Computed values

According to r2SCAN+rVV10, the reaction Hf-N + H2 → Hf-H + H-N of one molecule with one Hf-N bond in amorphous Hf2Si2O5N2 (at one 2.22 Å bond picked as typical, with the attacked Hf bonded to 3 O and 4 N, and the leaving N to 4 Hf at angles of 94°, 112° and 113° to the bond, before the molecule comes) (remark: a learned potential made the glass) has a Bader charge on the attacked Hf atom of 2.52 e and a Bader effective charge of the departing N atom of -1.71 e.